Calculated properties

PBE0-D3(BJ)/SMD//B3LYP-D4 gives the reaction of H3PO4 with Si(OH)3–OSi(OH)3 (model compound for SiO2) that cleaves the Si–O linkage in aqueous solution (etchant at 1 mol/L, no additional explicit waters, associative path) (remark: this method missed its lab check; the change with temperature is unreliable) a log10 of the pseudo-first-order Eyring rate constant per bond in s⁻¹ at 80 °C and 1 mol/L etchant of 0.3 and a log10 of the pseudo-first-order Eyring rate constant per bond in s⁻¹ at 160 °C and 1 mol/L etchant of 0.9. rev-vdW-DF2 gives an ordered monolayer of the thiol C18H38S (R-SH → RS* + ½ H2, R = octadecyl) on bare Al(111) (3.63 molecules per nm², 1 per cell) (remark: not checked against measurements; a thicker slab binds a little more weakly) an energy change per molecule on reaction of the gas with the uncoated surface (negative if energy is released) of -2.72 eV and a ΔE_rxn per unit area (vs uncoated surface + gas, negative if exothermic) of -9.9 eV/nm². transition-state theory on r2SCAN+rVV10 gives one Cl2 molecule in non-crystalline SiO2 with 1 mol of OH per 6 mol of Si (simulation cell Si36O75H6) (at the bottleneck of one simulation cell, centered 2.2 Å from the nearest atom of the unperturbed glass, shortest guest–host contact Cl···H 2.75 Å) (remark: not checked against measurements; the glass is a bond-switching model; uncertain by an order of magnitude or more; a real film may be far more permeable) a base-10 logarithm of the gas permeability of that cell in mol/(m·s·Pa) at 200 °C in the dilute limit of -23.5 and a base-10 logarithm of the gas permeability of that cell in mol/(m·s·Pa) at 400 °C in the dilute limit of -21.3. r2SCAN ΔSCF gives Al(Ga)–Sn(Ga) in monoclinic gallium oxide (charge +1, on the Ga site with 6 O at 1.94 to 2.07 Å, atom: Al with 6 O at 1.86 to 2.05 Å, part of the defect) (remark: such values missed their lab check, which had only other elements) an Al 2p core-level binding energy shift relative to substitutional Al on the Ga site in charge state 0 of 0.47 eV, an initial-state contribution to the Al 2p core-level shift relative to substitutional Al on the Ga site in charge state 0 of 0.47 eV and a final-state relaxation contribution to the Al 2p BE shift (reference: Al on the Ga sublattice at charge 0) of 0.00 eV. r2SCAN+rVV10 gives a C atom (bonded to 3 C and Pt) of intact adsorbed Pt(MeCp)Me3 on bare m-HfO2(-111) surface (surface coverage 0.76 nm⁻²) a smallest bond length d(C–C) of 1.42 Å, a largest bond length d(C–C) of 1.49 Å, a C–Pt bond length of 2.34 Å and a Δz above the uppermost heavy atom of the adsorbate-free surface of 3.6 Å. HSE predicts that the Rh(Ga) defect in gallium phosphide (net magnetization 3 μB (q = -1), 2 μB (q = -2)) (remark: such energies were too low in their lab check) has a vertical emission energy for recombination of a conduction band electron with the defect in charge state -1 of 0.27 eV, a vertical optical ionization energy, electron to the conduction band, initial charge state -2 of 0.67 eV, an Eem^vert (h⁺ capture, initial q = -2) of 1.59 eV and an E_abs for hole photoemission to the valence band from q = -1 (vertical) of 1.99 eV. r²SCAN gives TiAl [P4/mmm] (L10 structure, in shear on (111) along [11-2], other stresses relaxed) (remark: run without spin, though a magnetic state lies lower at the highest stress; past the first instability in r2SCAN) a volumetric strain at a shear strain of 14% of -0.1 %, a volumetric strain at a shear strain of 17.5% of -0.1 %, a volumetric strain at a shear strain of 21% of -0.1 %, a volumetric strain at a shear strain of 22.8% of -0.1 % and a volumetric strain at a shear strain of 24.5% of -0.1 %. PBEsol on r2SCAN geometries gives Au diffusing by the vacancy mechanism in Ti2AlC [P6_3/mmc, no. 194] (occupying the Al lattice site, associated with a missing Al atom) (remark: not checked against measurements) an Eb(solute–vacancy), with Eb > 0 for attraction of 0.21 eV. HSE predicts that the Mo(Zn) defect in MgZn7Se8 [F-43m, no. 216] (ordered alloy, Wyckoff position 4b, coordinated by 4 Se at an average distance of 2.47 Å) has a dNN(Mo–Se) at q = +2 of 2.44 Å, a Mo dopant offset from the lattice site at q = +2 of 0.04 Å, a dNN(Mo–Se) at q = +1 of 2.49 Å, a Mo dopant offset from the lattice site at q = +1 of 0.11 Å, a dNN(Mo–Se) at q = 0 of 2.55 Å and a Mo dopant offset from the lattice site at q = 0 of 0.05 Å. harmonic transition-state theory on optB88-vdW//rev-vdW-DF2 gives the reaction HF* → F* + H* on Si-terminated NbSi2(10-12) precovered with 16.3 F per nm² (1.53 nm² cell) (remark: the same calculation in rev-vdW-DF2 missed its lab check on clean surfaces' barriers; the surface itself rearranges; the layer has a lower arrangement that the search missed; the barrier may be too high, as the path starts above the reactants' lowest state; the layer rearranges into a higher form than its reference, and a lower one may exist; may include a further rebuilding of the surface) a log10 of the forward rate coefficient in s⁻¹ at 200 °C of -0.9, a log10 of the forward rate coefficient in s⁻¹ at 300 °C of 1.3 and a log10 of the forward rate coefficient in s⁻¹ at 400 °C of 2.8. harmonic transition-state theory on RPBE//rev-vdW-DF2 gives CH3CCH_ads → CH2CCH_ads + H_ads on aluminum-terminated Ni2Al3(10-11) a log10 of the forward rate coefficient in s⁻¹ at 200 °C of 1.2, a log10 of the forward rate coefficient in s⁻¹ at 300 °C of 3.2, a log10 of the forward rate coefficient in s⁻¹ at 400 °C of 4.6, a lg(k_rev/s⁻¹) at 300 °C, site-normalised, unit coverages of 2.0 and a log10 of the reaction probability per incident gas molecule at 300 °C of 0.0. r²SCAN gives a freestanding nanowire (growth direction [110], diameter 1.57 nm) of tantalum phosphide [I4_1md, no. 109] (58-atom Ta29P29 repeat unit) a fraction of bulk bonds broken in the ideal cut (bond cutoff 3.03 Å) of 14 % and an undercoordinated atom fraction (as cut, before relaxation) of 45 %. r2SCAN+rVV10 gives the band of the O-H stretch of weakly hydrogen-bonded OH bonded to Si (one mode per cell) at the reacting site before the step Zn-O-H* + Hf(NMe2)4 → Zn-O-Hf(NMe2)3* + HNMe2 (earlier: ZnMe2 binds at O-H and loses Me as CH4, then H2O replaces the grafted group's Me with OH, releasing CH4) on low-cristobalite SiO2(101) (single-silanol coverage: 4.9 nm⁻²) (cell area 1.6 nm²) (remark: such values missed their lab check in r2SCAN+rVV10; rough for a hydrogen-bonded group) an anharmonic frequency (Morse estimate) of 3507 cm⁻¹. HSE06 on r2SCAN+rVV10 geometries predicts that antipolar orthorhombic (Pbca) HfO2 with Sc on 6.25% of the cation sites and V on 6.25% of the cation sites (stress-free, one quasi-random Hf28Sc2V2O64 cell) (remark: not checked against measurements) has an E − E_Pca2_1 of 9.4 meV per formula unit. LAK on r2SCAN geometries predicts that an O atom (bonded to 1 In, 1 Ga and 2 Zn; 2.95 Å from the defect) at an O vacancy holding two H (charge 0; as two H on metals; the missing O was bonded to 1 In, 1 Ga and 2 Zn; nearest metals Ga at 1.8 Å, Zn at 2.1 Å, In at 2.4 Å, Zn at 2.6 Å and Ga at 3.3 Å) in amorphous In-Ga-Zn oxide (In:Ga:Zn = 1:1:4) (remark: such values missed their lab check; a learned potential made the glass) has a nuclear quadrupole coupling constant C_Q of ¹⁷O of -2.51 MHz. HSE predicts that Co on Si's site in Si2N2O [Cmc21] (charge -2, spin 3/2, about C1 symmetry, nucleus: N with 2 Si at 1.65 Å and 1 Co at 1.96 Å, 1.96 Å from the atom with the most spin, the lower in isotropic coupling's size of 2 such) (remark: the sign means little, as η is near 1) has a ¹⁴N NQCC of -1.23 MHz and an electric field gradient asymmetry parameter of 0.94. r²SCAN predicts that an O vacancy with added H near the interface of SiO2 on the polar faces of 4H-SiC (model 3) (0.8 Å into a-SiO2 from interface 1, SiO2/4H-SiC(0001) (Si face)) (remark: one site in one model; the carrier is trapped on other atoms nearby; its depth differs with its charge; not checked against measurements) has an energy released on binding a free H atom, with the defect in charge state -1 both before and after of 2.03 eV. RPBE//rev-vdW-DF2 gives Al/Ru-terminated RuAl(110) with adsorbed CH3C(O)CHC(CH2)O (remark: the same calculation in rev-vdW-DF2 missed its lab check) an E_form (ref. CH4(g), H2O(g), H2(g)) of 6.44 eV. collision-limit rate theory on PW6B95-D3(BJ)//ωB97X-D3(BJ) gives the gas-phase protolysis YCl3 + (CH3)3CNH2 → Y((CH3)3CNH)Cl2 + HCl (remark: the same calculation in ωB97M-V missed its lab check on rates; no saddle was found, and the real rate may be far lower; the pair may be trapped as a complex) a log10 of an upper limit on the rate constant (cm³ molecule⁻¹ s⁻¹) at 100 °C in the high-pressure limit of -25.5, a log10 of an upper limit on the rate constant (cm³ molecule⁻¹ s⁻¹) at 200 °C in the high-pressure limit of -22.3, a log10 of an upper limit on the rate constant (cm³ molecule⁻¹ s⁻¹) at 300 °C in the high-pressure limit of -20.1 and a log10 of an upper limit on the rate constant (cm³ molecule⁻¹ s⁻¹) at 400 °C in the high-pressure limit of -18.6. r2SCAN+rVV10 gives the reaction W-O + HCl → W-Cl + H-O of one molecule with one W-O bond in a-WO3 (reacted configuration for one typical 1.93 Å bond, starting first shell of attacked W: 6 O, of departing O: 2 W, starting angle at O 109°) (remark: a learned potential made the glass; its cells are open ones, with large voids; the attacked bond doesn't fully break) a W–O distance (attacked atom to leaving atom) of 2.10 Å, a distance between the attacked W and the Cl of the molecule of 2.36 Å, an internuclear distance r from the transferred H to the Cl of the attacking molecule of 2.49 Å and an O···H distance (leaving atom to transferred atom) of 0.98 Å. r2SCAN with HSE06 band edges predicts that the Zr(Mg) defect in MgZnO2 [Pmc2_1, no. 26] (chemically ordered alloy) (remark: a further charge may be stable) has an upper limit of the stable charge-state range of 2 e and a q_min (lowest stable charge state) of 1 e. r2SCAN ΔSCF gives La on Zr's site next to interstitial H in HfZrO4 [Pc] (polar orthorhombic phase, Hf and Zr in alternate (001) planes, charge -2, atom: O with 2 Hf at 2.05 to 2.28 Å, 1 Zr at 2.17 Å, 1 La at 2.32 Å and 2 O at 2.37 to 2.38 Å, 2.3 Å from the defect) (remark: such values missed their lab check) an O 1s XPS chemical shift vs. the equivalent site in the defect-free crystal of -0.38 eV, an O 1s core-level binding energy shift relative to the average over O sites in the perfect crystal of -0.60 eV, an initial-state O 1s binding-energy shift with respect to the corresponding site in the pristine crystal of -0.40 eV and a screening contribution to the O 1s binding-energy shift with respect to the corresponding site in the pristine crystal of 0.02 eV. DD-RSH-CAM predicts that the Cu(i) defect in h-boron nitride (remark: a lower state may be missing; a charge may not be stable; this method missed its lab check on levels) has a zero-phonon transition energy for hole capture by the q = 0 defect of 5.36 eV, an E_rel (h⁺ capture at q = 0) of 1.31 eV, a mean phonon energy Eph for capture of a hole by the 0 charge state of 92 meV, a classical barrier ΔEb for non-radiative hole capture in the 0 charge state of 3.14 eV, a peak photon energy emitted if hole capture by the 0 charge state is radiative of 4.05 eV and a spectral width of the emission at T = 300 K (h⁺ capture, initial q = 0) of 0.84 eV. HSE gives Y(Al)–V(N) in aluminum nitride (0 charge state, S = 1/2, symmetry close to Cs) a net spin magnetization summed over all Al sites of 0.51 electrons, a net spin magnetization summed over all N sites of 0.24 electrons and a net spin magnetization summed over all Y sites of 0.25 electrons. PBE0-D3(BJ)//ωB97X-D3(BJ) gives the gas-phase dissociative electron attachment e⁻ + Ti(NMe2)3(SMe) → Ti(NMe2)3 + SMe⁻ (remark: not checked against measurements) a thermochemical reaction threshold ΔE(0 K) of 1.62 eV. RPBE predicts that chromium impurity at the CSL Σ5 (210)[001] symmetric tilt boundary in fcc rhodium (Γ = 1/0.81 atoms/nm²) (remark: only its sign in r2SCAN was checked against measurements) has a change in ideal work of separation per segregant atom, Rice-Wang thermodynamic model, segregant at its most favourable site on either fracture surface (negative if embrittling) of 0.00 eV. HSE06 on r2SCAN geometries predicts that a Ga atom (bonded to 4 O; 2.69 Å from the defect) at an O vacancy (charge +2; the missing O was bonded to 1 Ga and 3 Zn; nearest metals Zn at 2.4 Å, Zn at 2.5 Å, Zn at 2.6 Å, Ga at 2.7 Å and In at 3.1 Å) in a-InGaZnO (In:Ga:Zn = 3:2:1) (remark: such values missed their lab check; a learned potential made the glass) has a gallium-71 quadrupolar coupling C_Q of 27.5 MHz. HSE06 on r2SCAN geometries predicts that an O atom (bonded to 3 Ga at 1.85 to 2.05 Å) in amorphous ternary oxide containing indium and gallium in a mole ratio of 1 to 5 (quenched structure 3, no defects) (remark: such values missed their lab check; a learned potential made the glass) has a nuclear quadrupole coupling constant C_Q of ¹⁷O of 4.60 MHz. r2SCAN+rVV10 predicts that a C atom (bonded to 3 H and N; one of 4 alike) of intact adsorbed SiMe2(NMe2)2 on uncovered (110) face of tantalum (surface coverage 0.81 nm⁻²) (remark: at best metastable, as a reacted form is lower) has a smallest bonded C–H distance of 1.09 Å, a C-H bond length (max) of 1.10 Å, a C–N bond length of 1.50 Å and a Δz above the uppermost heavy atom of the adsorbate-free surface of 3.2 Å. r2SCAN+rVV10//rev-vdW-DF2 predicts that Ni(PF3)4* on Al-terminated NiAl(100) (remark: the same calculation in rev-vdW-DF2 missed its lab check on binding energies; some starts fell apart, so it may be short-lived) has a Gibbs free energy change on adsorption (harmonic) at 200 °C and 10 Pa of 0.83 eV, a Gibbs free energy change on adsorption (harmonic) at 300 °C and 10 Pa of 1.09 eV and a Gibbs free energy change on adsorption (harmonic) at 400 °C and 10 Pa of 1.34 eV. HSE06 on r2SCAN geometries gives an In atom (bonded to 5 O; 2.70 Å from the defect) at interstitial H (charge -1; as a hydroxyl; nearest metals In at 2.6 Å, In at 2.7 Å, In at 2.7 Å, In at 2.7 Å and In at 2.7 Å) in a-InGaZnO (In:Ga:Zn = 4:1:1) (remark: such values missed their lab check, which had only other elements; a learned potential made the glass; the structure isn't a minimum in HSE06; it may ionize in a larger cell; metals trap two of the electrons, and in HSE06 such forms are almost never as stable as charge +1) a ¹¹⁵In nuclear quadrupole coupling constant (C_Q) of -178 MHz. DD-PBE0 on HSE06 geometries gives the Rh(Zr) defect in monoclinic zirconia [P2_1/c, no. 14] (+2 charge state, S = 3/2, symmetry close to C1) (remark: a lower, rearranged state exists) a net spin magnetization summed over all O sites of 1.91 electrons, a net spin magnetization summed over all Rh sites of 1.12 electrons and a net spin magnetization summed over all Zr sites of -0.03 electrons.